Computed values

formula; system; functional; remark; result
bare RuAl(110); "Co atom (in C10H9Co2O4; bonded to 4 C and Co, and to 2 Al and 2 Ru of the surface) of reacted dicobalt hexacarbonyl tert-butylacetylene (split into C10H9Co2O4 (on Al and Ru), 2 × CO (on Ru) and H (on Ru)), coverage 1.00 per nm²"; r2SCAN+rVV10; other products may be lower; "shortest Co-C bond distance 1.75 Å; longest Co–C bond 2.08 Å; Co–Co bond length 2.60 Å; closest Co–Al contact distance to the surface 2.53 Å; largest Co(adsorbate)–Al(surface) bond distance 2.58 Å; closest Co–Ru contact distance to the surface 2.59 Å"
O-loss channel forming SO⁻ in DEA to gaseous SO2; -; B2GP-PLYP-D3(BJ)//ωB97X-D3(BJ); not checked against measurements; thermodynamic threshold (T = 0 K) 4.36 eV
the reaction Si2H6* → SiH3SiH2* + H* on Si-terminated tetragonal MoSi2(112); -; harmonic transition-state theory on optB88-vdW//rev-vdW-DF2; the same calculation in rev-vdW-DF2 missed its lab check on barriers; "log10 kf(200 °C) in s⁻¹ 7.4; log10 kf(300 °C) in s⁻¹ 8.2; log10 kf(400 °C) in s⁻¹ 8.8; log10 of the backward rate constant in site⁻¹ s⁻¹ at 300 °C and unit coverages -1.0; log10 of the reactive uptake coefficient per gas-surface collision at T = 300 °C -3.1"
gas-phase dissociative ionization e⁻ + Ru(allyl)2 → Ru(allyl) + allyl⁺ + 2 e⁻; -; r2SCAN-D4//ωB97X-D3(BJ); "not checked against measurements; a ground state's spin is unsure"; thermodynamic threshold (T = 0 K) 11.45 eV
etch reaction of SiH2(SiH3)-SiH3 with HF + HCl (silicon cluster model, Si-Si bond breaking, aqueous); 3 further explicit waters, etchant at 1 mol/L, its parts already together, direct path with no adduct; ωB97M-V/SMD//B3LYP-D4; "this method missed its lab check; a structure keeps a stray imaginary mode"; ΔGRC relative to isolated reactants (T = 25 °C) 29.8 kJ/mol
a single W adatom on two layers of pseudomorphic Mo on W(110); -; DFT-PBEsol; "the same calculation in r2SCAN+rVV10 missed its lab check on metal adatoms; the added element's arrangement is assumed"; Ead, free-atom reference (negative for exothermic adsorption) -7.307 eV
rock salt GaN with Mg on 8.33% of the cation sites and O on 8.33% of the anion sites; stress-free, one quasi-random Ga44Mg4N44O4 cell; DFT-PBEsol; not checked against measurements; unit-cell dimension a 4.228 Å
bare amorphous HfO2; reaction Hf* + NbF5(g) → [1 Nb in Hf's place, with 1 F adsorbed]* + HfF4(g) at a top Hf atom (originally bonded to 5 O), 1.19 nm² cell; ωB97M-V//r2SCAN+rVV10; "not checked against measurements; one patch of a glass that a learned potential made"; energy change of the conversion reaction -1.31 eV
a-InGaZnO (In:Ga:Zn = 3:2:1); "In atom (bonded to 5 O; 3.95 Å from the defect) at interstitial H (charge -1; as a hydroxyl; nearest metals Zn at 2.6 Å, Ga at 2.6 Å, In at 2.8 Å, Ga at 2.9 Å and Zn at 3.3 Å)"; LAK on r2SCAN geometries; "such values missed their lab check, which had only other elements; a learned potential made the glass; metals trap two of the electrons, and in HSE06 such forms are almost never as stable as charge +1; includes a lasting rearrangement of the glass"; ¹¹⁵In C_Q 214 MHz
amorphous InGaZnO4 (cooled at 270 K/ps); "Zn atom (neighbours O at 1.91, 1.96, 2.00 and 2.08 Å; nearest metal Zn at 2.89 Å; 2.42 Å from the defect) at an O vacancy (charge +2; the missing O was bonded to 1 In, 1 Ga and 2 Zn; nearest metals In at 2.4 Å, Zn at 2.4 Å, Ga at 2.6 Å, Zn at 3.0 Å and Zn at 3.2 Å)"; LAK ΔSCF on r2SCAN geometries; "not checked against measurements; a learned potential made the glass; without the cell's charged background, about 0.2 eV higher per unit of positive charge"; Zn 2p binding energy relative to the average for zinc in the defect-free film 0.29 eV
3C-GaP; Ga-site vacancy (VGa), charge -2, spin 1/2, about C3v symmetry, nucleus: Ga with 4 P at 2.33 to 2.40 Å, 5.8 Å from the atom with the most spin, mean of 3 alike; r2SCAN on HSE06 geometries; "the isotropic part lacks core polarization; in a test radical the isotropic part was over 25% off the all-electron value"; "⁶⁹Ga isotropic hyperfine coupling 31.0 MHz; axial hyperfine coupling constant b of ⁶⁹Ga (with A∥ = a + 2b) 4.04 MHz"
SnF4 surface with (001) orientation; reaction Sn* + 4 F* + 3 HCl(g) → Sn vacancy + SnFCl3(g) + 3 HF(g) at a top Sn atom (originally bonded to 6 F), 1.65 nm² cell; rev-vdW-DF2//r2SCAN+rVV10; r2SCAN+rVV10 missed its lab check on which materials etch; ΔE_rxn per atom removed (overall reaction) 2.13 eV
atomic I surface species on the Si-terminated (111) face of NiSi2; -; r2SCAN+rVV10//rev-vdW-DF2; the same calculation in rev-vdW-DF2 missed its lab check; "ΔE_ads (negative for stable adsorption) -2.59 eV; formation energy (reference species: HI(g), H2(g)) -1.50 eV"
gaseous TaH2F2⁻; singlet, anion of: difluorodihydridotantalum; B2GP-PLYP-D3(BJ)//ωB97X-D3(BJ); a ground state's spin is unsure; electronic energy of the triplet state with respect to the singlet state 0.19 eV
Al(CH3)3* → Al(CH3)2* + CH3* on acac-precovered, Al-terminated θ-CuAl2(001) (2.2 acac/nm²); 1.83 nm² cell, acac: acetylacetonate; RPBE//rev-vdW-DF2; "the surface itself rearranges; the layer rearranges into a higher form than its reference, and a lower one may exist; the layer has a lower arrangement that the search missed; the barrier may be too low, as DFT didn't follow the whole path; getting through the layer probably has a higher barrier"; activation barrier for the back reaction starting from separately adsorbed products 0.88 eV
water attack on the SiN_x model cluster Si(NH2)2F-NHSiH3 in the aqueous phase with rupture of the Si–N bond; no further explicit waters, etchant at 1 mol/L, associative path; LC-ωPBE-D3(BJ)/SMD//B3LYP-D4; "this method missed its lab check; the change with temperature is unreliable; probably overstates the barrier, as another protonated group would leave first; ωB97M-V's Si-N barriers are far below those from measured etch rates"; "log10(k_Eyring/s⁻¹) per bond at 80 °C in pure water -4.0; log10(k_Eyring/s⁻¹) per bond at 160 °C in pure water -0.9"